Compound; Symmetry; System; Functional; Remark; Result; measured
Sr2ReTcO6; R-3; transition: Curie; r2SCAN linear response, Monte Carlo; -; Curie temperature by linear response 960 K; -
Cs3FeSe3; P-1; -; r2SCAN+rVV10; -; volume 37.0 Å³/atom; -
Zr3Ta5V16; P-43m; no spin; r2SCAN; -; "shear modulus 12.2 GPa; Young's modulus 35.7 GPa"; -
TiRu2Os3Al4; P4/mmm; -; r2SCAN; -; "density 11.31 g/cm³; energy above competing phases 17 meV/atom; cohesive energy 6.23 eV/atom; states at Fermi level 0.62 per eV per atom"; -
La3EuO4Se2; Pm; -; r2SCAN; the magnetic order is undecided; net moment 0.60 μB/atom; -
MoTc2Ga2Ge4; I4mm; -; r2SCAN; -; volume 14.6 Å³/atom; -
LiMg2AgC6; Cm; -; r2SCAN; -; calculated band gap 2.67 eV; -
Li2TiVO4; I-4m2; -; r2SCAN; -; calculated band gap 0.00 eV; -
NaLi2AlF6; R3; -; r2SCAN; -; volume 10.0 Å³/atom; -
Pd3S4Cl2; C2/m; -; HSE06; -; calculated least direct gap 1.34 eV; -
NiPt5Cu; Amm2; -; r2SCAN; -; "density 18.30 g/cm³; cohesive energy 5.37 eV/atom; states at Fermi level 0.97 per eV per atom"; -
Ba4CoNbO8; Cmmm; -; r2SCAN; -; "largest atomic moment 2.88 μB; magnetisation 0.00 T; lead of parallel spins over the best other order -20 meV per magnetic atom"; -
RbKSe; Pnma; -; HSE06, on r2SCAN+rVV10's cells; -; HSE06 gap's slope with pressure 203.2 meV per GPa; -
SrInSn; P63/mmc; -; r2SCAN; -; energy of formation -0.63 eV/atom; -
Gd2Mg15; R-3m; -; PBE; -; net moment 0.00 μB/atom; -
Li2Ni3F8; R-3m; -; r2SCAN+U; the magnetic order is undecided; net moment 0.46 μB/atom; -
Ni2PdPt; I4/mmm; -; PBE; -; "largest atomic moment 0.80 μB; magnetisation 0.48 T; size of the spin polarisation at Fermi level 71 %; lead of parallel spins over the best other order 45 meV per magnetic atom"; -
PdAuPb; Pnma; -; r2SCAN; -; "density 14.12 g/cm³; cohesive energy 3.62 eV/atom; states at Fermi level 0.31 per eV per atom"; -
UTeSe; P4/nmm; -; PBE; -; "largest atomic moment 2.53 μB; magnetisation 0.43 T; size of the spin polarisation at Fermi level 85 %; lead of parallel spins over the best other order 19 meV per magnetic atom"; UTeSe (PbCl2 type, Pnma): saturation moment per atom 0.3 μB
CuNiO(SO4); C2/m; -; r2SCAN+U; -; energy of formation -1.29 eV/atom; -
MnIrPt; I4mm; -; r2SCAN; -; "largest atomic moment 3.56 μB; magnetisation 0.00 T; size of the spin polarisation at Fermi level 0.0 %; lead of parallel spins over the best other order -204 meV per magnetic atom"; -
YMgSi; I4/mmm; -; r2SCAN; -; "density 3.59 g/cm³; energy above competing phases 30 meV/atom; cohesive energy 4.12 eV/atom; states at Fermi level 0.35 per eV per atom"; -
La2MnVO6; P21/c; -; r2SCAN+U; -; "density 6.36 g/cm³; energy above competing phases -2 meV/atom"; -
CoPt3O6; Cmmm; -; r2SCAN+U; -; density 10.99 g/cm³; -
RbLu2F7; Fd-3m; -; PBE; -; net moment 0.00 μB/atom; -
CaLu2O4; Pnma; -; r2SCAN; -; net moment 0.00 μB/atom; -
Ba3Cu6O8Br2; P4/mmm; -; r2SCAN+rVV10; -; "density 5.16 g/cm³; energy above competing phases 42 meV/atom; cohesive energy 4.51 eV/atom; states at Fermi level 0.15 per eV per atom"; -
Mg3Fe3O8; R-3m; -; r2SCAN; -; "density 4.25 g/cm³; energy above competing phases 29 meV/atom; cohesive energy 5.16 eV/atom; states at Fermi level 0.19 per eV per atom"; -
RbAuCl3; C2/m; -; r2SCAN+rVV10; -; energy of formation -1.26 eV/atom; -
La2AlVO6; P21/c; -; r2SCAN+U; -; energy of formation -3.48 eV/atom; -
AuPSe4; P42/mcm; -; r2SCAN+rVV10; -; energy of formation -0.02 eV/atom; -
Sm3Cu3Sb4; I-43d; -; PBE; 4f levels left out; calculated band gap 0.24 eV; -